DFT results

| Crystal | Symmetry | System | Functional | Remark | Result |
|---|---|---|---|---|---|
| Ba₂PtInO₆ | Fm3̄m, #225 | - | GGA-PBEsol | - | density of states within about 0.4 eV of the Fermi level 0.558 states/eV per atom |
| Mg₈Hf₃ZrPb₄ | I4/mmm, #139 | - | r²SCAN | - | density of states within about 0.4 eV of the Fermi level 0.450 states/eV per atom; energy of mixing from Mg2HfPb and Mg2ZrPb in the P4/mmm structure -0.571 meV/atom |
| SnSi₇C₂ | Cm, #8 | neutral Li at an interstitial site (Liᵢ), 30 atoms per supercell | GFN1-xTB (tight binding) | - | density of states within about 0.4 eV of the Fermi level 0.190 states/eV per atom |
| AuAg₂In | I4/mmm, #139 | - | GGA-PBEsol | - | density of states within about 0.4 eV of the Fermi level 0.289 states/eV per atom |
| Cr₂RhN | P6̄m2, #187 | neutral Rh monovacancy (V_Rh), 36 atoms per supercell | r²SCAN | - | density of states within about 0.4 eV of the Fermi level 0.928 states/eV per atom |
| HfZrGa2 | C2 | neutral Ga vacancy (next to 2 Ga, 2 Hf and 5 Zr), 32-atom cell | HSE | - | density of states within about 0.4 eV of the Fermi level 0.481 states/eV per atom |
| MoCu | P4/mmm, #123 | - | HSE | - | density of states within about 0.4 eV of the Fermi level 0.527 states/eV per atom |
| Ca₂Pt₄Zn₃Sn | P4̄m2, #115 | - | rVV10 | - | density of states within about 0.4 eV of the Fermi level 0.362 states/eV per atom |
| NbSe₂ | P6₃/mmc, #194 | S-on-Se substitution (S_Se) (site 2 of 2), sublattice concentration 1/32 | HSE12s | doubtful: the cells may differ in a second way, such as a distortion that only some of them made, so their differences needn't come from the stated change | density of states within about 0.4 eV of the Fermi level 0.482 states/eV per atom |
| Ti3Sn | Pm-3m | - | r²SCAN | - | density of states within about 0.4 eV of the Fermi level 1.351 states/eV per atom |
| CoPdNiSi₆ | P3m1, #156 | neutral Pd antisite on the Ni site (Pd_Ni), 36 atoms per supercell | HSE | - | density of states within about 0.4 eV of the Fermi level 0.143 states/eV per atom |
| Ca2Rh | Fm-3m | Pt substituting for Rh, 1 in 16 | r²SCAN | - | density of states within about 0.4 eV of the Fermi level 0.606 states/eV per atom |
| MoAl₄ | Cm, #8 | Mg-on-Mo substitution (Mg_Mo) (10-fold site), sublattice concentration 1/6 | HSE | - | density of states within about 0.4 eV of the Fermi level 0.204 states/eV per atom |
| Ba₂Pt₅Au₅ | Pmmm, #47 | Sr-on-Ba substitution (Sr_Ba) (next to 6 Au and 12 Pt), sublattice concentration 1/4 | AM05 | - | density of states within about 0.4 eV of the Fermi level 0.469 states/eV per atom |
| Ag₈Sn₃ | C2/m, #12 | - | HSE | - | density of states within about 0.4 eV of the Fermi level 0.265 states/eV per atom |
| Ca₆IrAg₅ | C2/m, #12 | Pt-on-Ag substitution (Pt_Ag) (next to 8 Ca), sublattice concentration 1/15 | r²SCAN+SOC | - | density of states within about 0.4 eV of the Fermi level 0.524 states/eV per atom |